argutite (germanium oxide), (H(i) + V(Ge)) complex, charge -2, spin 1/2, about Cs symmetry, nucleus: Ge with 6 O at 1.77 to 1.96 Å, 4.34 Å from the atom with the most spin / r2SCAN on HSE06 geometries / C_Q(⁷³Ge) 19.8 MHz / local spin population from Voronoi analysis -0.001 electrons
quartz (silicon dioxide) (P3221), (Ge(Si) + C(O)) complex, charge 0, spin 1, about C1 symmetry, nucleus: Ge with 3 O at 1.73 to 1.74 Å and 1 C at 1.85 Å, part of the defect, 1.85 Å from the atom with the most spin / PBEsol on HSE06 geometries / C_Q(⁷³Ge) 36.4 MHz / local spin population from Voronoi analysis 0.040 electrons